First-principles data

a free-standing Hf0.5Zr0.5O2 slab (parent phase: monoclinic P21/c, orientation: (-111), cation layers: 6) (Hf and Zr in alternate planes, bare, doped with 1 Ca for Hf and 1 O vacancy per 44 Å² cell, dopants in the middle layers) was studied in PBEsol on r²SCAN+rVV10 geometries (remark: not checked against measurements), where its ΔE_sol per Ca, B1 CaO → m-HfO2 equals 1.414 eV per Ca and its magnitude of the change in the vacuum-level step ΔE_vac due to doping equals 0.11 eV.

an unsupported (101) nanosheet comprising 6 cationic layers of t-ZrO2 (P42/nmc) (indexed on a 3.6 × 3.6 × 5.2 Å cell, bare, doped with 1 Ca for Zr and 1 O vacancy per 45 Å² cell, dopants in the outermost cation layer) was studied in one-shot HSE06 on r²SCAN+rVV10 orbitals and geometries (remark: not checked against measurements), where its ΔE_sol per Ca, B1 CaO → m-ZrO2 equals -1.524 eV per Ca.